First-principles data

Within HSE, Pd₄Ti₃(001) in I4/mmm (d_slab = 10.2 Å) (remark: doubtful: it includes the strain energy of another functional's geometry) is found to have a γ_surf of 2.2 J/m².
Mo2GaC in R3m was studied in r²SCAN, where its electronic DOS in a window of about ±0.4 eV centered on the Fermi energy equals 0.512 states/eV per atom.
Within optB86b-vdW, Br substituting for Cl (3-fold site) in NaAgCl6 in P-1 (1 in 24) is found to have a calculated widest DOS gap near the Fermi level EF of 1.710 eV and a calculated E_LUMO − E_HOMO of 0.859 eV.
Sc₃GeS₂ in P3̄m1 was studied in r2SCAN+SOC (remark: doubtful: it includes the strain energy of another functional's geometry), where its formation energy per atom equals -1.7 eV per atom.
ZnZr₂N(001) in Cmcm (d_slab = 8.8 Å) was studied in HISS, where its calculated band gap equals 0.0 eV.
A neutral Ge vacancy (site 1 of 5) in ordered Ge₁.₂₅Si₁.₇₅C in P1 (32 atoms per supercell, pure elements as reference) was studied in GGA-PBEsol (remark: doubtful: a label or description may not fit the structure that was computed), where its formation energy equals 0.1 eV.
TaRb₂F₂Br₄(110) in C2/m (d_slab = 5.9 Å) was studied in HSE, where its electronic DOS in a window of about ±0.2 eV centered on the Fermi energy equals 0.540 states/eV per atom.
Within r²SCAN, SnGa₄In₃Ba₂ in C222 is found to have an electronic DOS in a window of about ±0.4 eV centered on the Fermi energy of 0.291 states/eV per atom.
Within GGA-PBEsol, a neutral Pd vacancy in Ca2Pd2Cu4P5 in I4/mmm (26-atom cell) is found to have an electronic DOS in a window of about ±0.4 eV centered on the Fermi energy of 0.288 states/eV per atom.
V₂NbC(010) in Cmcm (d_slab = 4.4 Å) was studied in r²SCAN, where its γ_surf equals 3.0 J/m².
InAuZr in P6₃/mmc was studied in r²SCAN, where its electronic DOS in a window of about ±0.2 eV centered on the Fermi energy equals 0.326 states/eV per atom.
Cu₂Co₅ in Immm was studied in r²SCAN, where its electronic DOS in a window of about ±0.2 eV centered on the Fermi energy equals 0.725 states/eV per atom, its DOS spin polarization near EF equals -64.81 % and its maximum local spin moment equals 1.955 μ_B.
Within r²SCAN, a neutral Ag vacancy (14-fold site) in AlAg₄Sc₅ in P4/mmm (40-atom host supercell) is found to have an electronic DOS in a window of about ±0.4 eV centered on the Fermi energy of 0.811 states/eV per atom.
Within v2-sregTM, ordered Hf₂Ge₀.₅Si₀.₅(100) in I422 (d_slab = 6.5 Å) is found to have a work function of 3.1 eV.
Within HSE, the (100) surface of MnFe2Pt in I4/mmm (3.6 Å film) (remark: not the ground state) is found to have a calculated band gap of 0.0 eV.
Within SOGGA, ordered Sn₀.₆Si₀.₂Ge₀.₂ in Imma is found to have a formation energy per atom of 0.1 eV per atom.
Within r²SCAN, NiIrSr₂O₆(100) in I4/m (d_slab = 5.5 Å) is found to have an ionization potential (IP) of 5.0 eV.
Within HSE, SnGe2Si3N8 in R3m is found to have a calculated widest DOS gap near the Fermi level EF of 3.820 eV and a calculated E_LUMO − E_HOMO of 3.820 eV.
SnSrRb₂Te₄(001) in I4̄2m (d_slab = 19.9 Å) was studied in GGA-PBEsol, where its ionization potential (IP) equals 5.2 eV.
Within LDA, a freestanding sheet of MoTiSe₄ in Cm (number of layers: 2) is found to have a work function of 5.7 eV.
A (001) film of Cr2TeO6 (about 9 Å thick, with S for the outermost O) was studied in HSE12s, where its maximum local spin moment equals 2.600 μ_B.
Sn at the P position (4-fold site) in Zn₂Sr₂P₃ in P1̄ (substitution level 1/12) was studied in GGA-PBEsol (remark: doubtful), where its net μ_spin per cell equals 0.211 μ_B and its maximum local spin moment equals 0.030 μ_B.
BaSeP₂O₈ in C2/m was studied in r2SCAN+D3(BJ) (remark: doubtful: it includes the strain energy of another functional's geometry), where its formation energy per atom equals -2.1 eV per atom.
A neutral Ni-on-Mg antisite in SrMgNiGa in R3m (32-atom cell) was studied in r2SCAN+rVV10, where its electronic DOS in a window of about ±0.4 eV centered on the Fermi energy equals 0.605 states/eV per atom.